First-principles data

NiGa in Cmcm (on the lattice of NbGa) was studied in HSE06, where its density of states within about 0.2 eV of the Fermi energy equals 0.333 states/eV per atom and its average Fermi velocity equals 7.549 10⁵ m/s.

Within HSE06+D3(BJ), TaNb2S6H3 in Cm is found to have a frequency of the lowest Γ-point optical mode (negative values denote imaginary frequencies) of 151.7 1/cm.